Simulation summary

Bis(cyclopentadienyl)ruthenium adsorbed on AlN(0001) surface terminated by NH2 on three quarters of the top Al and by NH3 on the remaining quarter (slab cell with a surface area of 1.00 nm²) was studied in transition-state theory on HSE06-D3(BJ)//r2SCAN+rVV10 (remark: not checked against measurements; the polar slab has an unscreened field), where its molecular desorption activation energy from the local Arrhenius slope at 250 °C equals 0.48 eV, its log10[k_des,mol (s⁻¹)] at 150 °C equals 10.5, its log10[k_des,mol (s⁻¹)] at 250 °C equals 11.6, its log10[k_des,mol (s⁻¹)] at 350 °C equals 12.3 and its log10[k_des,mol (s⁻¹)] at 450 °C equals 12.8. Butanal adsorbed on a-HfO2 with a surface OH coverage of 6.7 per nm² (slab cell with a surface area of 1.19 nm²) was studied in transition-state theory on rev-vdW-DF2//r2SCAN+rVV10 (remark: not checked against measurements; one patch of a glass that a learned potential made), where its molecular desorption activation energy from the local Arrhenius slope at 250 °C equals 0.90 eV, its log10[k_des,mol (s⁻¹)] at 150 °C equals 7.0, its log10[k_des,mol (s⁻¹)] at 250 °C equals 9.1, its log10[k_des,mol (s⁻¹)] at 350 °C equals 10.5 and its log10[k_des,mol (s⁻¹)] at 450 °C equals 11.5.